Within r2SCAN+rVV10, one Br guest atom on a free-standing graphene sheet with a one-ring, six-atom pore whose 6 pore-edge carbons each hold one H (TS geometry for crossing the membrane) (remark: within the noise) is found to have a 3rd-highest guest vibrational wavenumber in the frozen-sheet harmonic approximation, imaginary as negative of -95 1/cm.
Within r2SCAN+rVV10, one B atom on free-standing monolayer h-BN with a six-atom hole (one ring) whose 6 rim atoms each carry one H (at the transition state for passing through) (remark: bonds of the sheet break open; changing places with one of the sheet's atoms may be far easier) is found to have a wavenumber of the guest's highest vibration in the harmonic approximation (sheet immobilised) of 870 1/cm, a 2nd highest harmonic wavenumber of the guest with the sheet frozen of 577 1/cm and a 3rd highest guest harmonic frequency in the rigid-membrane approximation of 497 1/cm.
Within r2SCAN+rVV10, a single Si atom on free-standing monolayer h-BN with a four-atom hole (one N and its three neighbours) whose 6 edge atoms are each terminated by one H (at its landing spot on the sheet) is found to have a wavenumber of the guest's highest vibration in the harmonic approximation (sheet immobilised) of 224 1/cm and a 2nd highest harmonic wavenumber of the guest with the sheet frozen of 117 1/cm.